First-principles data

* MoSi4TiW2 (Pm, no. 6): DFT (PBEsol) volume 14.0 Å³ per atom